Calculations on TiW2Mo4Al in R3m (+2% uniaxial strain along [0001], other dimensions held) with PBEsol yield a calculated electronic band gap of 0.00 eV.